At the HISS level, Ga2IrSc (Cmcm) (1.5 GPa) shows a calculated band gap of 0.00 eV.
According to PBEsol, ZnBaGe (P6_3/mmc) ((0001) in-plane biaxial strain of +1.6%) has a calculated band gap of 0.00 eV.
According to r²SCAN+rVV10, W3Te4S2 (P1) has a calculated band gap of 0.98 eV.
According to PBEsol, SrCa2TeO6 (R-3) has a calculated band gap of 3.31 eV.